{"compound": "Mg₂ZnO₃", "space_group": "P3̄m1", "system": "+1% biaxial strain parallel to (112̄0), zero out-of-plane strain", "method": "optB88-vdW", "hole mass (harmonic mean over directions) [m_e]": 1.136, "energy relative to the unstrained cell [meV/atom]": 2.525, "mean in-plane stress, positive in tension [GPa]": 4.065}